## cubic Laves phase Ir$_2$Lu(100), another cut of the same face
r²SCAN results
γ$_{surf}$: 2.30 J/m^2

## D022 Al$_3$V(110)
r²SCAN results
γ$_{surf}$: 1.97 J/m^2

## ordered Hf$_{2.5}$Ti$_{2.5}$Ni$_2$Os$_3$(001) in Pmm2, NSP calculation
r²SCAN results
γ$_{surf}$: 1.77 J/m^2

## TaIr in P4/mmm, (112) surface
r²SCAN results
γ$_{surf}$: 2.76 J/m^2

## zirconium rhodium boride (ZrRh$_3$B) in Pm$\bar{3}$m, (111) surface plane
r²SCAN results
γ$_{surf}$: 2.28 J/m^2

## Ru$_2$CeB$_2$C(112) in I4/mmm
r²SCAN results
γ$_{surf}$: 1.59 J/m^2

## palladium oxide (PdO$_2$) in P$\bar{3}$m1, (0001) surface plane
r²SCAN+rVV10 results
γ$_{surf}$: 0.24 J/m^2

## intermetallic HfZn(111) in Pm$\bar{3}$m
r²SCAN results
γ$_{surf}$: 2.14 J/m^2